DFT results

We ran HSE06 on Mo<sub>4</sub>Sb<sub>2</sub>Te<sub>11</sub> (space group #146) and found that its computed least direct gap is 1.39 eV and its computed band gap with spin-orbit coupling is 0.92 eV.
We ran r2SCAN+rVV10 on BeGaP<sub>3</sub>Si (space group #4) and found that its computed least direct gap is 1.40 eV.
Measurements on PbCrO4 (P21/c) find a band gap of 2.3 eV. When crocoite (lead(II) chromate) is calculated with HSE06, the computed least direct gap is 3.05 eV.
When CaLiP (space group #194) is calculated with r2SCAN, the computed least direct gap is 1.94 eV.
When Fe<sub>11</sub>O<sub>16</sub> (space group #166) is calculated with r2SCAN+U, the computed least direct gap is 1.47 eV.
We ran r2SCAN+rVV10 on SbSe<sub>3</sub> (space group #5) and found that its computed least direct gap is 1.22 eV.
When Mg<sub>3</sub>O<sub>5</sub>Se (space group #13) is calculated with r2SCAN+rVV10, the computed least direct gap is 4.20 eV.
When Zn2InAlS5 (space group P3m1) is calculated with optB86b-vdW, the computed least direct gap is 1.59 eV.
We ran r2SCAN+rVV10 on Bi<sub>4</sub>CaCd<sub>2</sub>Mg<sub>3</sub> (space group #10) and found that its computed least direct gap is 0.06 eV.
We ran HSE06 on Fr<sub>2</sub>HgO<sub>2</sub> (space group #136) and found that its computed least direct gap is 2.91 eV and its computed band gap with spin-orbit coupling is 2.89 eV.
We ran HSE06 on AlTaO4 (space group I41md) and found that its computed least direct gap is 4.31 eV.
When In<sub>2</sub>O<sub>6</sub>Ru (space group #19) is calculated with HSE06, the computed least direct gap is 1.63 eV and the density is 6.45 g/cm³.
We ran HSE06 on Cr<sub>3</sub>O<sub>8</sub>Re (space group #164) and found that its computed least direct gap is 0.80 eV.
Measurements on Ca3N2 (α, anti-bixbyite, Ia-3) find a band gap of 1.55 eV. When tricalcium dinitride (space group #62) is calculated with r2SCAN, the computed least direct gap is 1.67 eV.
When BaNaO<sub>6</sub>TaTi (space group #216) is calculated with HSE06, the computed least direct gap is 3.37 eV, the density is 6.50 g/cm³ and the energy above competing phases is 24 meV/atom.
When CK<sub>4</sub>O<sub>3</sub>S<sub>2</sub> (space group #187) is calculated with HSE06, the computed least direct gap is 3.43 eV.
When CaGe2Br6 (space group P-31m) is calculated with HSE06, the computed least direct gap is 3.44 eV and the computed band gap with spin-orbit coupling is 3.41 eV.
When TbInSiO5 (space group C2/c) is calculated with r2SCAN (remark: 4f levels left out), the computed least direct gap is 4.23 eV.
We ran HSE06 on K2Gd3YCl8 (space group P-1) and found that its computed least direct gap is 1.24 eV.
We ran HSE06 on germanium disulphide (space group #227) and found that its computed least direct gap is 1.40 eV.
When SnSr<sub>2</sub> (space group #62) is calculated with HSE06, the computed least direct gap is 0.59 eV.
We ran r2SCAN+rVV10 on AlB<sub>4</sub>Bi<sub>7</sub>O<sub>18</sub> (space group #147) (treated as non-magnetic) and found that its computed least direct gap is 2.39 eV.
We ran r2SCAN on MgAl2GeO6 (space group R-3) and found that its computed least direct gap is 4.83 eV.
When CoLi<sub>5</sub>O<sub>4</sub> (space group #13) is calculated with HSE06, the computed least direct gap is 3.93 eV.